Formula	Space group	Functional	Remark	Energy of formation [eV per atom]
rhombohedral V₃Ti₄C₃N₄	R3m	N12	doubtful: it includes the strain energy of another functional's geometry	-1.00
orthorhombic Sr-Pd-Al compound SrPd₂Al	Pmmn	DFT-LDA	doubtful: it includes the strain energy of another functional's geometry	-0.74
monoclinic strontium tungsten gallium oxide (SrWGaO₅)	C2/c	r²SCAN	-	-2.49
monoclinic Hf-Zr-Co-Zn compound Hf₃ZrCo₄Zn₂	C2	WC	doubtful: it includes the strain energy of another functional's geometry	-0.40
La5YP2As4	C2/m	GGA-PBEsol	-	-1.54
hexagonal Hf-Au-Cu-Zn compound Hf₃AuCu₂Zn₃	P6̄2m	optB88-vdW	doubtful: it includes the strain energy of another functional's geometry	-0.31
tetragonal Al₂BaPo₄	I422	DFT-LDA	-	-0.63
monoclinic Zn₂Hg₂STe₃	Cm	r2SCAN-L	doubtful: it includes the strain energy of another functional's geometry	-0.33